GGA-PBEsol predicts that rhombohedral ordered Ge0.4Sn0.6 [R3m, No. 160] has a lowest optical phonon at the zone centre (negative if imaginary) of 28.55 cm⁻¹.
OFR2 predicts that rhombohedral HgGa4P4Te [R3m, No. 160] has a computed band gap of 0.00 eV.
rVV10 predicts that trigonal SnMo4S3Se7 [P3m1, No. 156] has a formation energy of -0.37 eV/atom.
HSE gives trigonal HfZr5C3N3 [P3m1, No. 156] a density of states within about 0.4 eV of the Fermi level of 0.189 states/eV per atom.
HSE gives tetragonal ordered InAs0.5Sb0.5 [P4/nmm, No. 129] (remark: doubtful: it includes the strain energy of another functional's geometry) a formation energy of -0.02 eV/atom.
r²SCAN gives monoclinic In5P2As2Sb [Cm, No. 8] (+1.6% [100] uniaxial strain, lateral dimensions fixed) (remark: doubtful: the gap is so narrow that the bands may be crossed or inverted) a computed band gap of 0.03 eV.
RS-DDH gives Ga2Al3P4As [Imm2] (at 4 GPa) a computed smallest direct gap of 2.209 eV.
PET-OMAD-S+D3(BJ) (machine-learned potential) gives monoclinic Bi4SSeTe4 [Pm, No. 6] a formation energy of -0.28 eV/atom.
r²SCAN+rVV10 gives MnPd2PtO6 [Cmmm] a computed band gap of 0.00 eV.
HSE gives Ag2HgSiS4 [I-42m] a computed band gap of 1.53 eV.
PET-OMat-S (machine-learned potential) gives tetragonal lithium copper indium selenide (LiCuIn2Se4) [I-42m, No. 121] an elastic constant C44 of 24.55 GPa, a highest zone-centre vibration of the computed cell of 340.7 cm⁻¹, a Poisson's ratio (Hill average) of 0.309, a longitudinal speed of sound in a polycrystal of 3.645 km/s, a transverse speed of sound in a polycrystal of 1.917 km/s and an elastic Debye temperature of 215.3 K.
GGA-PBEsol gives trigonal intermetallic Mo3IrRhAl3 [P3m1, No. 156] a phonon-limited resistivity at 300 K of 58.4 μΩ cm.
HSE predicts that rhombohedral ordered MgS0.5Te0.5 [R3m, No. 160] has a volume of 27.8 Å³/atom.
optB88-vdW gives orthorhombic Ba4SeS2Te [Pmmm, No. 47] a volume of 37.2 Å³/atom.
r²SCAN gives monoclinic intermetallic Sc3HfZr2Ni6 [C2/m, No. 12] (+1% (001) biaxial strain) a density of states within about 0.4 eV of the Fermi level of 0.783 states/eV per atom, an energy relative to the unstrained cell of 1.577 meV/atom and a mean in-plane stress, positive in tension of 1.548 GPa.
r²SCAN+SOC gives orthorhombic magnesium zirconium nitride (MgZr3N) [Pmmm, No. 47] (-3.6% (100) biaxial strain) a volume of 18.1 Å³/atom.
MACE-MPA-0 (machine-learned potential) gives rhombohedral AgCNS [R3m, No. 160] (under uniaxial strain of +1.5% in the [1-100] direction) an energy relative to the unstrained cell of -0.718 meV/atom and a uniaxial stress, positive in tension of -0.078 GPa.
optPBE-vdW predicts that Mg3IrNi2In3 [P-62m] has a density of states within about 0.2 eV of the Fermi level of 0.433 states/eV per atom.
DD-r²SCANH predicts that cubic hafnium tin oxide (Hf3SnO8) [P-43m, No. 215] has a computed band gap of 6.63 eV.
In experiments on MgTi2O5 (Cmcm), the band gap is 3.6 eV (298 K). HSE gives karrooite (MgTi2O5) [Cmcm, No. 63] a computed smallest direct gap of 4.530 eV.
When unstrained MgBi2O6 (P42/mnm) is measured, the optical gap is 1.61 eV (diffuse reflectance). r²SCAN+SOC predicts that trirutile-type MgBi2O6 (+0.5% (001) biaxial strain) (remark: doubtful: the gap is so narrow that the bands may be crossed or inverted) has a computed smallest direct gap of 0.133 eV.
AM05+U gives trigonal titanium palladium oxide (TiPd2O6) [P-31m, No. 162] a mean electron effective mass of 0.71 m_e.
PBEsol+D3(BJ) gives rhombohedral strontium gold phosphide (Sr2AuP) [R-3m, No. 166] a formation energy of -0.82 eV/atom.
r²SCAN gives tetragonal hafnium tungsten vanadium carbide (HfW2VC4) [P4/mmm, No. 123] (same cell size and shape as HfTa2VC4) a computed band gap of 0.00 eV.